Calculated properties

[HSE06] ferroelectric orthorhombic hafnium oxide, substitutional Al impurity at the Hf site (Al_Hf), charge 0, spin 1/2, about C1 symmetry, nucleus: O with 3 Hf at 2.02 to 2.10 Å, 2.8 Å from the atom with the most spin (remark: a lower, rearranged state exists; the electron may be partly the host's own): smallest-magnitude principal value of the ¹⁷O hyperfine tensor = -0.28 MHz, principal component of A(¹⁷O) with the second-largest magnitude = -0.38 MHz, ¹⁷O principal hyperfine coupling constant (largest in magnitude) = -9.46 MHz, core-polarization contribution to the ¹⁷O isotropic hyperfine coupling constant = 2.27 MHz
[HSE06] sapphire (alumina), substitutional N impurity at the O site (N_O), charge +2, spin 1/2, about C1 symmetry, nucleus: O with 1 N at 1.44 Å and 3 Al at 1.86 to 2.15 Å, 1.44 Å from the atom with the most spin: smallest-magnitude principal value of the ¹⁷O hyperfine tensor = 4.98 MHz, principal component of A(¹⁷O) with the second-largest magnitude = 9.78 MHz, ¹⁷O principal hyperfine coupling constant (largest in magnitude) = -33.7 MHz, core-polarization contribution to the ¹⁷O isotropic hyperfine coupling constant = 7.67 MHz
[HSE06] α-quartz silica, F-P pair (F_O–P_Si), charge +1, spin 1/2, about C1 symmetry, nucleus: O with 2 Si at 1.62 Å, 2.77 Å from the atom with the most spin (remark: this charge is never the stable one): smallest-magnitude principal value of the ¹⁷O hyperfine tensor = -49.5 MHz, principal component of A(¹⁷O) with the second-largest magnitude = -49.6 MHz, ¹⁷O principal hyperfine coupling constant (largest in magnitude) = -81.5 MHz, core-polarization contribution to the ¹⁷O isotropic hyperfine coupling constant = 7.65 MHz